| Crystal | System | Theory | Remark | Result |
|---|---|---|---|---|
| amorphous In-Ga-Zn-O (In:Ga:Zn = 5:1:3) | Zn atom (bonded to 4 O; 3.21 Å from the defect) at an O vacancy holding one H (charge -1; as H on metal; the missing O was bonded to 2 In, 1 Ga and 1 Zn; nearest metals Ga at 1.8 Å, In at 2.1 Å, In at 2.2 Å, Zn at 2.2 Å and In at 3.5 Å) | r2SCAN | such values missed their lab check; a learned potential made the glass; it may ionize in a larger cell; metals trap two of the electrons, and in HSE06 such forms are almost never as stable as charge +1; the sign means little, as η is near 1 | nuclear quadrupole coupling constant C_Q of ⁶⁷Zn 19.6 MHz; electric field gradient asymmetry parameter 0.98 |
| (10-10)-oriented AlN whose outermost Al atoms each carry one NH2 and whose outermost N atoms each carry one H | surface N atom (bonded to 3 H and Al; donating 2 H bonds to F, donating an H bond to N; 0.1 Å above the adsorbate-free surface's top heavy atom) beside intact adsorbed WF6, θ = 1.08 nm⁻² | HSE06 ΔSCF on r2SCAN+rVV10 geometries | its lab check passed, but had no case like this; at best metastable, as a reacted form is lower; a bond of the surface opens | N 1s binding energy (referenced to the vacuum level of the adsorbate-free surface, calibrated to one measured line) 404.25 eV; N 1s relative binding energy (substrate line set to zero) 3.31 eV |
| a-HfO2 on a-InGa3Zn2O8 | O atom (bonded to 2 Ga at 1.86 to 1.93 Å and 1 Hf at 2.09 Å; 2.9 Å from the defect's centre; 0.7 Å into the amorphous InGa3Zn2O8 from the interface) at a Ga vacancy with added 2 H (charge -1; 2.9 Å into the amorphous InGa3Zn2O8 from the interface) in a stack | HSE06 ΔSCF | atoms' shifts narrowly missed their lab check; one small model of the interface; includes a wider rearrangement of the stack | O 1s core-level shift with respect to the mean binding energy in the interior of a-InGa3Zn2O8 without the defect -0.06 eV |
| rhombohedral perovskite LaAlO3 | Cr_Al center, total magnetic moment 1 μB for q = +2 and 2 μB for q = +1 | HISS | a lower electronic state was found; the carrier changes its orbital on the way; such barriers missed their lab check, and real ones can be far lower | Eb,p (classical, CC diagram, q = +1 before capture) 0.08 eV; nonradiative hole capture barrier in the Marcus approximation, charge state +1 before capture 0.08 eV |
| O2 surface species on C54-TiSi2(131) with Si and Ti in the outermost layer (axis lengths a < b < c) | - | detailed balance with unit sticking on RPBE//rev-vdW-DF2 | the same calculation in rev-vdW-DF2 missed its lab check on binding energies; some starts fell apart, so it may be short-lived | log10 of the thermal desorption rate constant k_des in s⁻¹ at 200 °C -9.5; log10 of the thermal desorption rate constant k_des in s⁻¹ at 300 °C -5.0; log10 of the thermal desorption rate constant k_des in s⁻¹ at 400 °C -1.8 |
| single Mo adatom on the Ru(0001) surface whose outermost layer is one-quarter Mg | - | transition-state theory on RPBE with PBEsol's prefactor | not checked against measurements; the added element's arrangement is assumed | adatom hop rate per path along the easy diffusion direction at 25 °C 1.2e-26 s⁻¹; adatom hop rate per path along the easy diffusion direction at 100 °C 6.8e-19 s⁻¹ |
| HF-dosed α-quartz SiO2(0001) (9.7 geminal silanols nm⁻², 2.8 HF nm⁻²) | one impact of a neutral 50 eV Ar atom, incident along the normal, on a line that passes 1.49 Å from H 2.4 Å above the top and 1.65 Å from O 1.6 Å above the top, slab at 0 K, at the moment of the greatest force on the projectile | r2SCAN+rVV10 on r2SCAN geometries | not checked against measurements; one trajectory, not a mean | potential energy with respect to the substrate at rest and the projectile at infinite separation 17.60 eV |
| amorphous In-Ga oxide (In:Ga = 2:1) | In atom (bonded to 5 O; 2.67 Å from the defect) at interstitial H (charge +1; as a hydroxyl; nearest metals Ga at 2.5 Å, In at 2.7 Å, In at 2.8 Å, Ga at 3.1 Å and In at 3.1 Å) | LAK on r2SCAN geometries | such values missed their lab check, which had only other elements; a learned potential made the glass; includes a lasting rearrangement of the glass | indium-115 quadrupolar coupling C_Q 253 MHz |
| the reaction Mo(cyclo[CCHCHCHCH])(CO)2(NO)* → Mo(CO)2(NO)* + cyclo[CCHCHCHCH]* on Mo(321) | - | optB88-vdW//rev-vdW-DF2 | the same calculation in rev-vdW-DF2 missed its lab check; an adsorbate's ring lies on the surface, and has nearly left its metal | forward activation barrier from the adsorbed reactant 1.23 eV |
| amorphous In-Ga-Zn-O (In:Ga:Zn = 2:3:1) | In atom (bonded to 6 O; 3.87 Å from the defect) at an O vacancy with one H 2.9 Å away (charge -1; as H on metal; the missing O was bonded to 1 In and 2 Ga; the metals nearest to the vacant site are Ga at 1.4 Å, Ga at 1.6 Å, In at 2.2 Å, Ga at 2.8 Å and Ga at 3.5 Å) | r2SCAN | not checked against measurements; a learned potential made the glass; metals trap two of the electrons, and in HSE06 such forms are almost never as stable as charge +1; without the cell's charged background, about 0.2 eV higher per unit of positive charge; with the core hole its sign may differ | In 1s BE shift (initial state only) vs. mean In BE of the defect-free film -0.01 eV; ΔEB(In 1s, initial state) with respect to the same site in the defect-free cell 0.03 eV |
| amorphous Ga-Zn oxide (Ga:Zn = 2:1) | O atom (bonded to 2 Ga and 1 Zn; 2.80 Å from the defect) at an O vacancy holding one H (charge -1; as H on metal; the missing O was bonded to 3 Ga; nearest metals Ga at 1.5 Å, Ga at 2.0 Å, Zn at 2.7 Å, Ga at 2.8 Å and Zn at 3.4 Å) | r2SCAN | such values missed their lab check; a learned potential made the glass; metals trap two of the electrons | ¹⁷O quadrupolar coupling constant C_Q 5.37 MHz; electric field gradient asymmetry parameter 0.56 |
| [TiO(H2PO4)2(H2O)3] = [Ti(H2PO4)2(OH)3(H2O)]⁻ + H⁺ in aqueous solution | ligand, in any protonation state: phosphate | ωB97M-V/C-PCM//B3LYP-D4 with no outer waters and a literature proton hydration energy | the same calculation in ωB97M-V/SMD missed its lab check | −log Ka at 25 °C -2.4 |